Zr36Ga18N19 (P-6m2) | DFT-r2SCAN | magnetic moment per atom 0.00 μB per atom
Pt6Cu2Be (P-31m) | DFT-r2SCAN | magnetic moment per atom 0.00 μB per atom